formula  space group  theory  E_f [eV/atom]
cubic Cl6Cs2LiTl  Fm-3m  r2SCAN+rVV10  -1.82